DFT results

crystal	system	theory	remark	total reaction energy of the layer divided by its number of molecules [eV]	energy change on re-adsorption of the most loosely bound inhibitor molecule [eV]
bare Mo(110) surface	full inhibitor layer of pyridine (bound by pyridine → C5H4N* + ½ H2), 1.54 nm² slab cell, inhibitor loading 4.6 molecules/nm²	r2SCAN+rVV10	this method missed its lab check on layers' densities and losses	-1.91	-1.05
OH-terminated amorphous SiO2 (4.1 OH nm⁻²)	full inhibitor layer of (dimethylamino)dimethyl(3,3,3-trifluoropropyl)silane (bound by SiMe2(C2H4CF3)(NMe2) + H* → SiC5H10F3* + C2H7N), 1.45 nm² slab cell, inhibitor loading 2.1 molecules/nm²	ωB97M-V//r2SCAN+rVV10	r2SCAN+rVV10 missed its lab check on layers' densities and losses; one patch of a glass that a learned potential made; the slab has a lower form	-1.19	-1.24
bare Cu(111) surface	full inhibitor layer of 1-hexene (bound by BuCHCH2 → C6H11* + ½ H2), 1.48 nm² slab cell, inhibitor loading 2.7 molecules/nm²	RPBE//r2SCAN+rVV10	r2SCAN+rVV10 missed its lab check on layers' densities and losses; the full layer is unfavourable at 200 °C and 100 Pa	1.44	1.63
amorphous Al2O3 with 7.2 OH per nm²	full inhibitor layer of hexafluoroacetylacetone (enol) (bound by Hhfac + OH* → C5HO2F6* + H2O), 1.11 nm² cell, 2.7 molecules per nm²	rev-vdW-DF2//r2SCAN+rVV10	r2SCAN+rVV10 missed its lab check on layers' densities and losses; one patch of a glass that a learned potential made; the slab has a lower form	-0.43	0.33
wurtzite-type CoO(0001) surface with a bridging OH coverage of 5.7 nm⁻² (model of the native oxide of Co)	full inhibitor layer of (dimethylamino)trimethylsilane (bound by SiMe3(NMe2) + H* → SiC3H9* + C2H7N), 1.40 nm² slab cell, inhibitor loading 2.8 molecules/nm²	r2SCAN+rVV10	this method missed its lab check on layers' densities and losses; this layer may not form	-1.06	-1.24
(2×1)-reconstructed Si0.5Ge0.5(100) with each dimer atom capped by one H	full inhibitor layer of (dimethylamino)trimethylsilane (bound by SiMe3(NMe2) + H* → SiC3H9* + C2H7N), 1.22 nm² slab cell, inhibitor loading 2.4 molecules/nm²	optB88-vdW//r2SCAN+rVV10	r2SCAN+rVV10 missed its lab check on layers' densities and losses; this layer may not form	-0.07	0.13
bare W(110) surface	full inhibitor layer of trimethoxy(phenyl)silane (bound by SiPh(OMe)3 → SiC9H13O3* + ½ H2), 1.48 nm² slab cell, inhibitor loading 1.3 molecules/nm²	optB88-vdW//r2SCAN+rVV10	r2SCAN+rVV10 missed its lab check on layers' densities and losses; a molecule has in effect broken	-2.67	-2.18
amorphous Ta2O5 with 4.7 OH per nm²	full inhibitor layer of (dimethylamino)trimethylsilane (bound by SiMe3(NMe2) + H* → SiC3H9* + C2H7N), 1.27 nm² cell, 3.9 molecules per nm²	HSE06-D3(BJ)//r2SCAN+rVV10	r2SCAN+rVV10 missed its lab check on layers' densities and losses; one patch of a glass that a learned potential made; the slab has a lower form	-1.15	-0.81
clean TiN(100) surface	full inhibitor layer of dichlorodimethylsilane (bound by SiMe2Cl2 → SiC2H6Cl* + Cl*), 1.78 nm² slab cell, inhibitor loading 1.7 molecules/nm²	rev-vdW-DF2//r2SCAN+rVV10	r2SCAN+rVV10 missed its lab check on layers' densities and losses; its electronic state is in doubt	-1.41	-1.39
OH-terminated amorphous HfO2 (6.7 OH nm⁻²)	full inhibitor layer of pyridine (bound by pyridine → pyridine*), 1.19 nm² slab cell, inhibitor loading 1.7 molecules/nm²	r2SCAN+rVV10	this method missed its lab check on layers' densities and losses; one more molecule would fit; one patch of a glass that a learned potential made; this layer may not form	-1.14	-0.91
bare Ru(0001) surface	full inhibitor layer of bis(dimethylamino)dimethylsilane (bound by SiMe2(NMe2)2 → SiC6H17N2* + ½ H2), 1.57 nm² slab cell, inhibitor loading 1.9 molecules/nm²	rev-vdW-DF2//r2SCAN+rVV10	r2SCAN+rVV10 missed its lab check on layers' densities and losses	-1.12	-0.57
amorphous Si3N4, surface groups: 4.3 NH2/nm² + 4.3 NH/nm²	full inhibitor layer of 1,2,4-triazole (bound by triazole + NH2* → C2H2N3* + NH3), 1.16 nm² slab cell, inhibitor loading 3.4 molecules/nm²	ωB97M-V//r2SCAN+rVV10	r2SCAN+rVV10 missed its lab check on layers' densities and losses; one patch of a glass that a learned potential made; the slab has a lower form; this layer may not form	-0.28	-0.01
amorphous WO3 slab with a surface OH density of 4.1 per nm², modeling the native oxide on tungsten	full inhibitor layer of butylphosphonic acid (bound by BuPO3H2 + OH* → PC4H10O3* + H2O), 1.46 nm² slab cell, inhibitor loading 1.4 molecules/nm²	ωB97M-V//r2SCAN+rVV10	r2SCAN+rVV10 missed its lab check on layers' densities and losses; one more molecule would fit; one patch of a glass that a learned potential made	-1.16	-1.11
bare Pt(111) surface	full inhibitor layer of aniline (bound by aniline → aniline*), 1.67 nm² slab cell, inhibitor loading 1.8 molecules/nm²	r2SCAN+rVV10	this method missed its lab check on layers' densities and losses	-2.40	-1.92
hydroxylated m-ZrO2(-111) with 4.5 bridging OH/nm²	full inhibitor layer of bis(dimethylamino)dimethylsilane (bound by SiMe2(NMe2)2 + H* → SiC4H12N* + C2H7N), 1.33 nm² slab cell, inhibitor loading 2.3 molecules/nm²	rev-vdW-DF2//r2SCAN+rVV10	r2SCAN+rVV10 missed its lab check on layers' densities and losses	-1.41	-1.31